First-principles data

When FeMoNbO6 in P4_2nm is calculated with r2SCAN+U, the enthalpy of formation is -2.28 eV/atom.

When InNbO3 in R-3 is calculated with r2SCAN+rVV10, the enthalpy of formation is -2.31 eV/atom.

We ran DFT (r2SCAN) on Rb2U2O7 in P21/c and found that its enthalpy of formation is -3.05 eV/atom. In the lab, Rb2U2O7 (phase not stated) shows a formation enthalpy of -3232 kJ/mol (298.15 K, solution calorimetry).

When CaCu4P2 in P42/mnm is calculated with DFT (r2SCAN), the enthalpy of formation is -0.51 eV/atom.

When In2O6SnZn in R3 is calculated with DFT (r2SCAN), the enthalpy of formation is -1.77 eV/atom.

When AgBiOSe in P4/nmm is calculated with DFT (r2SCAN), the enthalpy of formation is -0.71 eV/atom.

When MnS3Y in Pnma is calculated with DFT (r2SCAN), the enthalpy of formation is -1.65 eV/atom.

We ran r2SCAN+rVV10 on 3R-Ta2CS2 in R-3m and found that its enthalpy of formation is -1.08 eV/atom.

We ran r2SCAN+U on Cu3Fe2MgO8 in R-3m and found that its enthalpy of formation is -1.41 eV/atom.

When AgAlSe2 in P-4m2 is calculated with r2SCAN+rVV10, the enthalpy of formation is -0.68 eV/atom.

We ran r2SCAN+rVV10 on Ba2GeS4 in Pnma and found that its enthalpy of formation is -1.72 eV/atom.

When AgInS4Sn in Imma is calculated with DFT (r2SCAN), the enthalpy of formation is -0.56 eV/atom.

When BeCd3S4 in P-43m is calculated with DFT (r2SCAN), the enthalpy of formation is -0.86 eV/atom.

When Y4C7 in P21/c is calculated with DFT (r2SCAN), the enthalpy of formation is -0.45 eV/atom.

We ran r2SCAN+U on 8H hexagonal perovskite Ba2CrO6Ta and found that its enthalpy of formation is -3.18 eV/atom.

We ran r2SCAN+U on MoO3Sr in P-1 and found that its enthalpy of formation is -2.64 eV/atom. Experiment gives MoO3Sr (Pm-3m) a formation enthalpy of -295.6 kcal/mol, or -2.564 eV/atom (298 K).

When FeZr6Cl15 in Im-3m is calculated with r2SCAN+rVV10, the enthalpy of formation is -2.01 eV/atom.

When CaCu3Fe2O12Sb2 in Pn-3 is calculated with r2SCAN+U, the enthalpy of formation is -1.63 eV/atom.

We ran DFT (r2SCAN) on Y2CrO6 in C2/c and found that its enthalpy of formation is -3.01 eV/atom.

When artroeite (AlF3H2O2Pb) is calculated with r2SCAN+rVV10, the enthalpy of formation is -2.47 eV/atom.

When CaCu2O4 in Pmna is calculated with DFT (r2SCAN), the enthalpy of formation is -1.46 eV/atom.

We ran DFT (r2SCAN) on Ca4Ir6O19 in I23 and found that its enthalpy of formation is -1.52 eV/atom.

We ran DFT (r2SCAN) on ZrGe in Pnma and found that its enthalpy of formation is -0.88 eV/atom.

We ran DFT (r2SCAN) on BBaCaFO3 in Cm and found that its enthalpy of formation is -3.34 eV/atom.

When matlockite-type BrFSr in P4/nmm is calculated with DFT (r2SCAN), the enthalpy of formation is -3.39 eV/atom.

We ran DFT (r2SCAN) on F4LiLu in I4_1/a and found that its enthalpy of formation is -4.01 eV/atom.

When perovskite GaLuO3 in Pnma is calculated with DFT (r2SCAN), the enthalpy of formation is -2.97 eV/atom.

When filled skutterudite P12Ru4Th is calculated with DFT (r2SCAN), the enthalpy of formation is -0.78 eV/atom.

We ran DFT (r2SCAN) on Ruddlesden–Popper NaO4SmTi in P4/nmm and found that its enthalpy of formation is -3.24 eV/atom.

We ran DFT (r2SCAN) on BBaLiO3 in P2_1/c and found that its enthalpy of formation is -2.83 eV/atom.

When bromosodalite (Al3BrNa4O12Si3) is calculated with DFT (r2SCAN), the enthalpy of formation is -2.90 eV/atom.

When ilmenite-type CdO3Sn is calculated with DFT (r2SCAN), the enthalpy of formation is -1.64 eV/atom.